[PET-OMat-S (machine-learned potential)] Fe5CoNi [Cm], -4.5% biaxial strain in (100), no Poisson relaxation: strain energy per atom = 47.43 meV/atom, ⟨σ_∥⟩ (tension positive) = -9.943 GPa
[MACE-MPA-0 (machine-learned potential)] In2Ga2BAs5 [R3m], -4.5% biaxial strain in (0001), no Poisson relaxation: strain energy per atom = 49.16 meV/atom, ⟨σ_∥⟩ (tension positive) = -7.901 GPa
[PET-OMAD-S+D3(BJ) (machine-learned potential)] Cs2KYBr6 [Fm-3m], biaxially strained by +1.2% in the (001) plane: strain energy per atom = 1.565 meV/atom, ⟨σ_∥⟩ (tension positive) = 0.540 GPa
[r2SCAN] Chevrel-phase Mo3Te4, biaxially strained by +0.8% in the (11-20) plane: strain energy per atom = 0.471 meV/atom, ⟨σ_∥⟩ (tension positive) = 0.382 GPa
[r2SCAN+D3(BJ)] C12H8O4S4 [C2221], biaxially strained by +1.2% in the (001) plane: strain energy per atom = 0.532 meV/atom, ⟨σ_∥⟩ (tension positive) = 0.622 GPa
[HSE06] CrV3P4 [Pm], biaxially strained by -2% in the (001) plane: strain energy per atom = 10.44 meV/atom, ⟨σ_∥⟩ (tension positive) = -6.894 GPa
[CHGNet 0.3.0 (machine-learned potential)] AlB2-type HfB2 [P6/mmm], +3% [0001] uniaxial strain: strain energy per atom = 6.262 meV/atom, uniaxial stress σ (positive in tension) = 6.358 GPa
[PET-OMat-S (machine-learned potential)] Ca5B3O9F [Cm], under +6.75% shear between [100] and [010]: strain energy per atom = 7.095 meV/atom, shear component of the stress tensor = 2.584 GPa
[PET-MAD-S 1.6 (machine-learned potential)] c-TiS2, -1.6% [001] uniaxial strain: strain energy per atom = 1.122 meV/atom, uniaxial stress σ (positive in tension) = -1.151 GPa
[PET-OMAD-S (machine-learned potential)] chalcopyrite MgSiP2, +1% [100] uniaxial strain: strain energy per atom = 0.473 meV/atom, uniaxial stress σ (positive in tension) = 0.701 GPa
[MACE-MPA-0 (machine-learned potential)] MoPdNi2Ge2 [P4mm], under +5.4% shear between [110] and [001]: strain energy per atom = 7.920 meV/atom, shear component of the stress tensor = 3.446 GPa
[rMS-RPBEl] NbAu2 [P6/mmm], biaxially strained by +3% in the (0001) plane: strain energy per atom = 38.21 meV/atom, ⟨σ_∥⟩ (tension positive) = 11.53 GPa
[SevenNet-0 (machine-learned potential)] MnNi10 [C2/m], +3.6% [010] uniaxial strain: strain energy per atom = 6.103 meV/atom, uniaxial stress σ (positive in tension) = 5.173 GPa
[PET-OMAD-S (machine-learned potential)] V2W2Mo3 [C2/m], -2.25% biaxial strain in (001), no Poisson relaxation: strain energy per atom = 27.76 meV/atom, ⟨σ_∥⟩ (tension positive) = -14.05 GPa
[PET-MAD-S 1.6 (machine-learned potential)] Ge4Si7C [P3m1], biaxially strained by +0.75% in the (0001) plane: strain energy per atom = 1.303 meV/atom, ⟨σ_∥⟩ (tension positive) = 1.424 GPa
[MACE-MPA-0 (machine-learned potential)] Cu7Ag [P-6m2], +1.5% biaxial strain in the (10-10) plane, other dimensions held: strain energy per atom = 4.679 meV/atom, ⟨σ_∥⟩ (tension positive) = 3.728 GPa
[PET-MAD-S 1.6 (machine-learned potential)] Lu6O3N2 [C2/m], biaxially strained by -1.5% in the (100) plane: strain energy per atom = 6.177 meV/atom, ⟨σ_∥⟩ (tension positive) = -4.650 GPa
[PBEsol] Cd5Hg3S8 [P3m1], biaxially strained by +1.6% in the (11-20) plane: strain energy per atom = 2.951 meV/atom, ⟨σ_∥⟩ (tension positive) = 1.293 GPa
[PET-MAD-S 1.6+D3(BJ) (machine-learned potential)] In2Ga4Te5Se [Cm], biaxially strained by +1.5% in the (010) plane: strain energy per atom = 2.001 meV/atom, ⟨σ_∥⟩ (tension positive) = 0.671 GPa
[PET-OMat-S+D3(BJ) (machine-learned potential)] SiO2 [P6222], +1.6% uniaxial strain along [0001]: strain energy per atom = 1.173 meV/atom, uniaxial stress σ (positive in tension) = 1.682 GPa
[PET-MAD-S 1.6 (machine-learned potential)] Hf2CSe MAX phase, biaxially strained by +0.8% in the (0001) plane: strain energy per atom = 1.996 meV/atom, ⟨σ_∥⟩ (tension positive) = 2.514 GPa
[PET-OMat-S (machine-learned potential)] B5P2Bi2Sb [R3m], -3.6% biaxial strain in (11-20), no Poisson relaxation: strain energy per atom = 38.66 meV/atom, ⟨σ_∥⟩ (tension positive) = -11.17 GPa
[r2SCAN] Cd3ZnS3Te [P3m1], +2% uniaxial strain along [11-20]: strain energy per atom = 1.355 meV/atom, uniaxial stress σ (positive in tension) = 0.924 GPa
[PET-OMat-S (machine-learned potential)] Hf4InGa [Cmmm], +2.4% [010] uniaxial strain: strain energy per atom = 1.939 meV/atom, uniaxial stress σ (positive in tension) = 1.130 GPa
[HSE06] SC16 GaAs, -3% [111] uniaxial strain: strain energy per atom = 7.775 meV/atom, uniaxial stress σ (positive in tension) = -3.906 GPa
[PET-OMat-S (machine-learned potential)] Ta2Se3 [P21/m], +3% biaxial strain in (001), no Poisson relaxation: strain energy per atom = 14.53 meV/atom, ⟨σ_∥⟩ (tension positive) = 3.425 GPa
[PBEsol] scheelite-type LuVO4, +0.8% [100] uniaxial strain: strain energy per atom = 0.311 meV/atom, uniaxial stress σ (positive in tension) = 1.279 GPa
[MACE-MPA-0 (machine-learned potential)] RuRh [P-3m1], +1% [11-20] uniaxial strain: strain energy per atom = 2.029 meV/atom, uniaxial stress σ (positive in tension) = 4.580 GPa
[HSE06] HfZrAg8 [C2/m], +3.6% [100] uniaxial strain (remark: doubtful): strain energy per atom = 3.796 meV/atom
[MACE-MPA-0 (machine-learned potential)] USn [R-3m], +0.8% uniaxial strain along [0001]: strain energy per atom = 1.039 meV/atom, uniaxial stress σ (positive in tension) = 1.738 GPa
[r2SCAN] scrutinyite (PbO2), -2.4% [100] uniaxial strain: strain energy per atom = 2.142 meV/atom, uniaxial stress σ (positive in tension) = -1.966 GPa
[PET-OMAD-S (machine-learned potential)] LiHg2InSe2S2 [P-4], biaxially strained by +2% in the (001) plane: strain energy per atom = 2.496 meV/atom, ⟨σ_∥⟩ (tension positive) = 0.769 GPa